First-principles data

InBF4 [I41/amd]
functional: HSE06 hybrid DFT
computed electronic band gap: 4.99 eV